Compound; System; Method; Remark; Result
HCOOH adsorbed on bare Pt(111); coverage 0.94 per nm², intact; vdW-DF2; the same calculation in r2SCAN+rVV10 missed its lab check; adsorption energy (negative if bound) -0.41 eV
CF4/GaN(0001) with OH and H2O on the top-layer Ga atoms in a 3:1 ratio; adsorbed as the whole molecule, 0.95 per square nanometre; ωB97M-V//r2SCAN+rVV10; "not checked against measurements; the slab has an unscreened polarization field; the surface is metastable, as it has a lower form"; adsorption energy (negative if bound) -0.21 eV
SiMe3Cl adsorbed on bare amorphous Al2O3; adsorbed as the whole molecule, 0.90 per square nanometre; HSE06-D3//r2SCAN+rVV10; "not checked against measurements; one small patch, and a learned potential made the glass; at best metastable, as a reacted form is lower in r2SCAN+rVV10"; adsorption energy (negative if bound) -1.02 eV
Al(CH2CHCH2)(CH3CH(CH2)CH3)2 adsorbed on the Al-terminated (10-11) surface of Ni2Al3; -; rev-vdW-DF2; "this method missed its lab check; some starts fell apart, so it may be short-lived"; "adsorption energy (negative if bound) -2.44 eV; formation energy (against Al(s), CH4(g) and H2(g)) 6.04 eV"
adsorbed AsH3 on bare Cu(100); adsorbed as the whole molecule, 0.99 per square nanometre; r2SCAN+rVV10; this method missed its lab check; adsorption energy (negative if bound) -0.82 eV
adsorbed SiF4 on bare Pd(111); adsorbed as the whole molecule, 0.95 per square nanometre; r2SCAN+rVV10; this method missed its lab check; adsorption energy (negative if bound) -0.38 eV
SiCl2 on Si-terminated Mo3Si(110) with 14.8 preadsorbed Si atoms per nm²; lateral cell area: 1.35 nm²; rev-vdW-DF2; "this method missed its lab check on clean surfaces; an adsorbed state may be short-lived; the layer has a lower arrangement that the search missed"; "adsorption energy (negative if bound) -1.87 eV; change in adsorption energy from the clean surface (positive if weaker) 0.50 eV"
C2H2 on the Co/Si-terminated (110) surface of CoSi2; -; r2SCAN+rVV10//rev-vdW-DF2; the same calculation in rev-vdW-DF2 missed its lab check; "adsorption energy (negative if bound) -3.03 eV; formation energy (against CH4(g) and H2(g)) 1.88 eV"